## CsCeGeS$_4$ (space group P2$_1$/m)
HSE results
theoretical E$_g$ (direct): 3.44 eV

## NdVO3 (space group P-1)
r2SCAN+U results
stiffness matrix element C$_{24}$: 2.9 GPa
stiffness matrix element C$_{25}$: 0.7 GPa
stiffness matrix element C$_{26}$: -6.7 GPa
stiffness matrix element C$_{34}$: -6.0 GPa
stiffness matrix element C$_{35}$: 0.4 GPa
stiffness matrix element C$_{36}$: -0.2 GPa